Simulation summary

r2SCAN predicts that Cs2CaI3Cl (space group Immm, no. 71) has an atomic volume of 47 Å³ per atom. r²SCAN+D3(BJ) gives iodine bromide (space group P2_1/c, no. 14) (pressure: 4 GPa) an atomic volume of 31 Å³ per atom.